Calculated properties

formula & functional & remark & result \\
\hline
film of Te$_{2}$SO$_{7}$(010) [Pmn2$_{1}$] on BaSnO$_{3}$(100) [Pm$\bar{3}$m] & r²SCAN+rVV10 & - & interface separation energy 0.186 J/m2; shortest nearest-neighbor distance across the interface 2.35 Å; dipole-induced potential shift at the interface -0.855 eV \\
film of ScAl$_{3}$(110) [Pm$\bar{3}$m] on SnO$_{2}$(100) [P4$_{2}$/mnm] & r²SCAN+rVV10 & this method failed a lab check: work of separation & interface separation energy 3.00 J/m2 \\
Pm-3m TmTl(110) on Pm-3m HoTl(110), fit 2 & r²SCAN+rVV10 & - & interface separation energy 1.90 J/m2; shortest nearest-neighbor distance across the interface 3.05 Å; ΔΦ (TmTl relative to HoTl) 0.0269 eV \\
film of BaSe(100) [Fm$\bar{3}$m] on SrCN$_{2}$(01$\bar{1}$2) [R$\bar{3}$m] & r²SCAN+rVV10 & - & interface separation energy 0.474 J/m2; shortest nearest-neighbor distance across the interface 2.81 Å; dipole-induced potential shift at the interface 0.259 eV \\
rock salt-structured LiCl(001) with a Sc(0001) overlayer & r²SCAN+rVV10 & this method failed a lab check: a work of adhesion's change between two substrates & work of interfacial separation per unit area 0.450 J/m2; work of adhesion (limited to the metal's work of cohesion) 0.452 J/m2; equilibrium contact angle 134 ° \\
film of PtAl(110) [P2$_{1}$3] on C(0001) [P6$_{3}$/mmc] & r²SCAN+rVV10 & - & interface separation energy 0.380 J/m2; shortest nearest-neighbor distance across the interface 3.08 Å; ΔΦ (PtAl relative to C) 0.461 eV \\
film of Ta$_{2}$AlC(0001) [P6$_{3}$/mmc] on TaN(100) [Fm$\bar{3}$m] & r²SCAN+rVV10 & - & interface separation energy 3.91 J/m2; shortest nearest-neighbor distance across the interface 2.19 Å; ΔΦ (Ta$_{2}$AlC relative to TaN) 2.08 eV \\
Fm-3m PbF2(110) on I-42d AgGaSe2(101) & r²SCAN+rVV10 & - & interface separation energy 0.542 J/m2; shortest nearest-neighbor distance across the interface 1.86 Å; dipole-induced potential shift at the interface -1.63 eV \\
film of In$_{4}$Te$_{3}$(100) [Pnnm] on MgTe(10$\bar{1}$0) [P6$_{3}$mc] & r²SCAN+rVV10 & - & interface separation energy 0.417 J/m2; shortest nearest-neighbor distance across the interface 2.83 Å; dipole-induced potential shift at the interface -0.417 eV \\
Immm Nb3B4(001) on P3121 IrGe4(10-11) & r²SCAN+rVV10 & - & interface separation energy 3.45 J/m2; shortest nearest-neighbor distance across the interface 2.53 Å; ΔΦ (Nb$_{3}$B$_{4}$ relative to IrGe$_{4}$) -0.306 eV \\
film of Bi$_{2}$S$_{3}$(100) [Pnma] on Bi$_{2}$GeO$_{5}$(110) [Cmc2$_{1}$] & r²SCAN+rVV10 & - & interface separation energy 0.452 J/m2; shortest nearest-neighbor distance across the interface 2.28 Å; dipole-induced potential shift at the interface 1.16 eV \\
film of MoP(10$\bar{1}$0) [P$\bar{6}$m2] on Ni$_{2}$Si(100) [Pnma] & r²SCAN+rVV10 & - & interface separation energy 3.39 J/m2; shortest nearest-neighbor distance across the interface 2.19 Å; ΔΦ (MoP relative to Ni$_{2}$Si) 0.845 eV \\